{"compound": "tetragonal NaLiGa2Se4", "space_group": "No. 82", "method": "SCAN", "remark": "doubtful: it includes the strain energy of another functional's geometry", "heat of formation [eV atom⁻¹]": -1.0}